## Zr<sub>0.05</sub>Mo<sub>0.95</sub>S<sub>2</sub> [R3m], random mixed crystal
r2SCAN+rVV10 results
mixing energy: 14.3 meV/atom
interaction parameter: 0.901 eV per shared site
density: 4.89 g/cm³
volume above Vegard's law: -0.9 %

## PbAlO(BO3) [Pnma], (100) surface, ending in O (out of 3 O) over B, 2 O (out of 3 O) and O
r2SCAN results
outer atoms move out from slab middle (O): -0.74 Å

## Zn<sub>3</sub>BeTe<sub>4</sub> [P-43m], Zn self-interstitial
r2SCAN+rVV10 with HSE06 band edges results
remark: further charges may be stable
zero phonon line (electron capture at charge +1): 1.44 eV
relaxation energy (electron capture at charge +1): 0.22 eV
mean phonon energy (electron capture at charge +1): 19 meV
lower bound on the Huang Rhys factor (electron capture at charge +1): 11.5
classical barrier to nonradiative capture (electron capture at charge +1): 1.66 eV
emission peak if radiative (electron capture at charge +1): 1.22 eV

## monazite-type lanthanum vanadate, Mo substituting for vanadium
r2SCAN with HSE06 band edges results
transition level above valence band (+1/0): 4.04 eV
transition level below conduction band (+1/0): 1.11 eV

## La<sub>2</sub>Sn<sub>0.7</sub>Zr<sub>1.3</sub>O<sub>7</sub> [Fd-3m], random mixed crystal
r2SCAN results
mixing energy: 1.5 meV/atom
interaction parameter: 0.037 eV per shared site
density: 6.26 g/cm³
volume above Vegard's law: 0.1 %

## Sr<sub>5</sub>BiNi<sub>2</sub>O<sub>10</sub> [I4/mmm], (0 0 1) slab, terminated by O over O and 2 Sr and, on the other side, terminated by SrBiO<sub>2</sub> over O
r2SCAN results
mean tensile surface stress averaged over directions: 2.3 N/m

## α-zinc metaphosphate [C2/c], (1 1 0) slab, terminated by O over P
r2SCAN results
filled surface states above valence top: 1.04 eV
tensile surface stress averaged over directions: 0.8 N/m

## ZB indium phosphide, Au interstitial defect, at the defect's most favorable μ limit
r2SCAN+rVV10 with HSE06 band edges results
formation energy with Fermi level in mid gap: 1.77 eV

## zirconium germanate [I4<sub>1</sub>/amd], (1 1 0) slab, terminated by 2 O over ZrGe
r2SCAN results
surface energy: 1.3 J/m²

## Na<sub>4</sub>CdU<sub>3</sub>N<sub>8</sub> [R-3m], In substituting for Cd, at the chemical potentials of the host's decomposition phases
r2SCAN with HSE06 band edges results
remark: further charges may be stable
formation energy with Fermi level at valence band top (charge +1): -1.47 eV
formation energy with Fermi level at valence band top (charge 0): 0.44 eV

## wurtzite aluminum nitride [P6<sub>3</sub>mc], O-H pair (O<sub>N</sub>–H<sub>i</sub>)
r2SCAN results
transition level above valence band (+2/0): 1.81 eV

## orthorhombic black phosphorus, vacancy
r2SCAN+rVV10 with HSE06 band edges results
transition level above valence band (0/-1): 0.02 eV
transition level below conduction band (0/-1): 0.38 eV